Compound & Space group & Case & Method & Remark & Result \\
\hline
Mg-La-Ga compound MgLa$_{2}$Ga$_{2}$ & No. 127 & Li on the Ga site, 1 out of 12 & r2SCAN+SOC & - & density of states N(E) averaged over approximately E$_{F}$ ± 0.4 eV 0.948 states/eV per atom \\
manganese zinc telluride MnZn$_{3}$Te$_{4}$ & No. 111 & P on the Te site, 1 out of 16 & DFT (PBEsol) & doubtful & total spin moment per cell 0.335 Bohr magnetons; largest local spin magnetic moment μ$_{spin}$ 4.135 Bohr magnetons \\
Pt2Ag3 & - & (110) film, about 9 Å thick ({210} on the underlying cubic axes) & DFT (PBEsol) & - & vacuum work function 4.83 eV \\
silver mercury indium sulfide AgHg$_{2}$InS$_{4}$ & No. 8 & Al on the Hg site (site 1 of 2), 1 out of 8 & r2SCAN+D3(BJ) & - & substitution energy -1.59 eV \\
MoPd2 & Cmcm & - & DFT-LDA & doubtful: it includes the strain energy of another functional's geometry & ΔE$_{f}$ -0.14 eV atom⁻¹ \\
Zr-Zn-In compound Zr$_{2}$ZnIn & No. 123 & neutral In self-interstitial, calculated in a cell of 32 atoms & HISS & doubtful: a label or description may not fit the structure that was computed & density of states N(E) averaged over approximately E$_{F}$ ± 0.4 eV 0.566 states/eV per atom \\
Ti-Zn-Al compound Ti$_{2}$ZnAl & No. 123 & neutral missing Al atom, relative to the pure elements, supercell of 32 atoms & r2SCAN meta-GGA & - & formation energy E$_{f}$ 3.12 eV \\
WMoPtAl9 & P312 & - & r2SCAN+rVV10 & - & density of states N(E) averaged over approximately E$_{F}$ ± 0.4 eV 0.443 states/eV per atom \\